DFT results

When an O atom (bonded to 2 Ga and 1 Zn; 3.37 Å from the defect) at an O vacancy holding one H (charge -1; as H on metal; the missing O was bonded to 1 In, 2 Ga and 1 Zn; nearest metals Ga at 1.8 Å, In at 1.9 Å, Ga at 2.3 Å, Zn at 2.3 Å and Ga at 3.5 Å) in amorphous mixed oxide of indium, gallium and zinc in the atomic proportions 3:2:1 is calculated with r2SCAN meta-GGA (remark: not checked against measurements; a learned potential made the glass; metals trap two of the electrons, and in HSE06 such forms are almost never as stable as charge +1; without the cell's charged background, about 0.2 eV higher per unit of positive charge; with the core hole its sign may differ), the O 1s BE shift (initial state only) vs. mean O BE of the defect-free film is 0.34 eV and the O 1s binding energy shift without final-state effects, relative to the same atom in the absence of the defect is 0.09 eV.